First-principles data

PBE+D3(BJ) gives CdZnCl2Br2 (space group Cm) a me* of 0.32 m0. PBE+D3(BJ) predicts that an ultrathin sheet of BiSbSe2Te (space group R-3m) (thickness 1 layer) has a me* of 0.10 m0. DFT-LDA gives PtP2SnSe6 (space group C2) a me* of 0.55 m0. DFT (PBEsol) gives K5NaMnCl8 (space group Immm) (remark: doubtful) a me* of 8.22 m0. DFT (PBE) predicts that MgSiO3 (space group R32) has a me* of 0.38 m0. DFT (PBE) predicts that Y2ScInN4 (space group I-4m2) has a me* of 0.32 m0. GFN1-xTB (tight binding) predicts that SnGe2Si3C6 (space group P-62m) has a me* of 0.61 m0. r2SCAN meta-GGA predicts that CdGeSe2 (space group R3m) (remark: doubtful: the gap is so narrow that the bands may be inverted) has a me* of 0.33 m0.